Calculated properties

Crystal  Symmetry  System  Theory  Remark  Result
non-crystalline In–Ga–Zn oxide with [In]:[Ga]:[Zn] = 1:3:2  -  Zn atom (neighbours O at 1.87, 1.96, 2.05 and 2.08 Å; nearest metal Ga at 2.79 Å; 2.65 Å from the defect) at interstitial H (charge +1; as a hydroxyl; nearest metals Ga at 2.5 Å, Zn at 2.6 Å, Zn at 2.6 Å, Zn at 2.7 Å and Zn at 2.7 Å)  LAK ΔSCF on r2SCAN geometries  not checked against measurements; a learned potential made the glass; without the cell's charged background, about 0.2 eV higher per unit of positive charge  Zn 2p binding energy relative to the average for zinc in the defect-free film 0.30 eV
the aqueous conversion of [Ge(C6H4O2)2(H2O)2] (octahedral, singlet, ligand bound by 4 phenolic O) to [Ge(C6H4O2)(C6H5O2)(OH)(H2O)2] (octahedral, singlet, ligand bound by 3 phenolic O, protonated at phenolic O)  -  balanced by liquid water; ligand, in any protonation state: catecholate  PBE0-D3(BJ)/SMD//B3LYP-D4 with no outer waters  not checked against measurements  change in standard Gibbs free energy at 25 °C 19.7 kJ mol⁻¹
cubic Zn₂AuAg  Fm-3m  grain-boundary-free, perfectly rough surfaces (p = 0), orientationally averaged  r2SCAN + a Boltzmann size-effect model  not checked against measurements; its bulk resistivity comes from a calculation that missed its lab check  square-wire resistivity at 295 K and 5 nm linewidth 23.0 μΩ·cm; square-wire resistivity at 295 K and 10 nm linewidth 14.7 μΩ·cm; square-wire resistivity at 295 K and 20 nm linewidth 10.5 μΩ·cm; square-wire resistivity at 295 K and 50 nm linewidth 7.97 μΩ·cm
fluorite-type CoSi₂  Fm-3m  Si-vacancy-assisted migration of Si-site Ge, path: the lowest for long-range travel  DFT-r2SCAN  a rival form or path lies close; not checked against measurements  lowest eigenvalue of the saddle-point elastic dipole tensor relative to the orientation-averaged ground state (positive for lattice expansion) -3.6 eV; middle principal value of the elastic dipole difference between the transition state and the orientational average of the ground state, positive for expansion -1.6 eV; largest eigenvalue of ΔP_ij = P_ij(saddle) − ⟨P_ij(ground state)⟩ averaged over orientations (positive for lattice expansion) 14.4 eV
non-crystalline In–Ga–Zn oxide with [In]:[Ga]:[Zn] = 1:2:1  -  O vacancy (charge +1; the missing O was bonded to 1 In, 2 Ga and 1 Zn; nearest metals Ga at 1.8 Å, In at 1.9 Å, Ga at 2.5 Å, Zn at 2.6 Å and Ga at 3.8 Å)  LAK on r2SCAN geometries  not checked against measurements; a learned potential made the glass; this form is never the stable one in HSE06  RMS field spread σ_B of the whole In, Ga and H EPR hyperfine pattern about its center of gravity 111.0 mT; overall ESR hyperfine broadening from In, Ga and H nuclei (standard deviation σ, single dominant nucleus excluded) 63.4 mT; PR_spin (fraction of cell, ≈170 atoms) 0.050
initially uncovered monoclinic-phase HfO₂ (-111) facet following adsorption of 1.5 HBr per square nanometre  -  1.31 nm² surface cell  r2SCAN+rVV10  from a provisional projection  H-O ICOHP (avg.), added H attached to 1 O -9.21 eV; mean BO(H–O) by ICOBI, added H bonded to 1 O 0.78
the gas-phase reaction SiCl3OCH3 → SiCl3O + CH3  -  -  r2SCAN+rVV10//PBE0-D3(BJ)  not checked against measurements  reaction enthalpy Δ_rH at T = 298 K 379.6 kJ mol⁻¹
gaseous RuEt(CO)2  -  name: dicarbonyl(ethyl)ruthenium  ωB97X-D3(BJ)  -  lowest integrated Hirshfeld spin density on a single carbonyl ligand -0.01; maximum Hirshfeld spin on an individual carbonyl ligand 0.01
dissociation of C₈H₆O₄ into H⁺ and C₈H₅O₄⁻ in aqueous solution  -  ligand, in any protonation state: phthalate  DLPNO-CCSD(T)/CBS//B3LYP-D4 plus ωB97M-V/SMD solvation with no outer waters and a literature proton hydration energy  the same calculation in ωB97M-V/SMD missed its lab check; the method's mean absolute error on like measurements is 3.2 log units  dissociation constant (pKa, 25 °C) 6.1
a free-standing (0001) film of 8 cation layers cut from α (corundum, R-3c) Al2O3  -  indexed on a 4.8 × 4.8 × 13.0 Å cell, at +2% biaxial strain, bare  r2SCAN+rVV10  not checked against measurements  mean cation–O bond length for 3-coordinate O at the surface 1.80 Å; average Bader charge on surface O atoms bonded to 3 cations -1.65 e
a-InGaZnO₄ (cooling rate 270 K/ps)  -  In atom (bonded to 5 O; 3.55 Å from the defect) at an O vacancy (charge 0; the missing O was bonded to 1 In, 1 Ga and 2 Zn; nearest metals Ga at 1.5 Å, In at 1.9 Å, Zn at 2.2 Å, Zn at 2.5 Å and In at 3.5 Å)  LAK on r2SCAN geometries  such values missed their lab check, which had only other elements; a learned potential made the glass  ¹¹⁵In C_Q -115 MHz
gas-phase reaction ZnHMe → Zn + CH4  -  -  CCSD(T)//PBE0-D3(BJ)  not checked against measurements  reaction enthalpy ΔH_r at T = 298 K -27.0 kJ mol⁻¹
[MoO₂(C₉H₆NO)(OH)(H₂O)]⁰(aq)  -  octahedral, singlet, ligand bound by 1 phenolic O and 1 ring N; ligand, in any protonation state: 8-hydroxyquinolinate  ωB97M-V/SMD//B3LYP-D4 with 12 explicit outer waters  -  total IAO charge on the outer water molecules 0.12 e
bare wurtzite ZnO(10-10)  -  ordered monolayer of the phosphonic acid C7H9O3P (R-PO(OH)2 → RPO3H* + H*, R = benzyl, H* on a surface anion), Γ = 2.98 molecules nm⁻², 1/cell  rev-vdW-DF2  this kind of calculation missed its lab check; such tilts were far too large  angle between the chain axis and the surface normal 67 °
GaF₃ + AlCl₃ → GaClF₂ + AlCl₂F (gas-phase ligand exchange)  -  -  PW6B95-D3(BJ)//ωB97X-D3(BJ)  not checked against measurements  enthalpy change of the reaction at 298 K -58.4 kJ mol⁻¹
2H-MoS₂  -  La-on-Mo substitution  DD-RSH-CAM  the carriers may be the host's own; not converged with the cell's size; less sure for a partly filled d or f shell; this method missed its lab check  (0/−) defect level above the top of the valence band 0.33 eV; (0/−) defect level below the bottom of the conduction band 1.14 eV; (−/2−) defect level above the top of the valence band 0.69 eV; (−/2−) defect level below the bottom of the conduction band 0.78 eV